First-principles data

We ran DFT (r2SCAN) on MgCdSiGeO6 [R3] and found that its formation energy is -2.20 eV per atom.
We ran PET-OMat-S (machine-learned potential) on ordered PtSi0.25Ge0.75 [R3] and found that its formation energy is -0.38 eV per atom.
We ran MACE-MPA-0+D3(BJ) (machine-learned potential) on Hf3GeO8 [Cmmm] and found that its formation energy is -3.24 eV per atom.
When Fe2BiScO6 [R3] is calculated with DFT-PBEsol, the formation energy is -1.85 eV per atom.
When ordered CdSe0.5Te0.5 [R3m] is calculated with DFT-PBEsol, the formation energy is -0.46 eV per atom.
When ordered ReS0.5SeTe0.5 [P-3m1] is calculated with MACE-MPA-0 (machine-learned potential) (remark: doubtful: it includes the strain energy of another functional's geometry), the formation energy is -0.04 eV per atom.
When BiAlCa2O6 [Fm-3m] is calculated with DFT-PBEsol, the formation energy is -2.26 eV per atom.
We ran PBE+U on MnFeAgO4 [Pnma] and found that its formation energy is -1.30 eV per atom.